Sc3Mg3PdPt2 (space group P-62m)
functional: r²SCAN
minimum Mg–Pd interatomic distance: 2.63 angstrom
minimum Mg–Pt interatomic distance: 2.73 angstrom
minimum Sc–Pt interatomic distance: 2.88 angstrom

Cs6Au2I3Br (space group C2/m)
functional: r²SCAN+rVV10
minimum Cs–Au interatomic distance: 3.62 angstrom
minimum Cs–Br interatomic distance: 3.62 angstrom
minimum Cs–I interatomic distance: 3.80 angstrom